compound  space group  case  lab value  functional  average electron effective mass [m_0]
InAl2P2As  I-4m2  on the lattice of InAl2P2Sb  -  DFT (LDA)  0.09
zinc-blende InP  F-43m  -1.5% biaxial strain in the (001) plane  unstrained InP (F-43m): electron mass = 0.077 m_e (at Γ)  DFT (PBEsol)  0.05
ZrPtGe  F-43m  -  -  DFT (LDA)  1.12
beta-silicon carbide  -  at p = 9 GPa  SiC (3C, F-43m) at ambient pressure: electron mass = 0.32 m_e (conductivity)  DFT (LDA)  0.29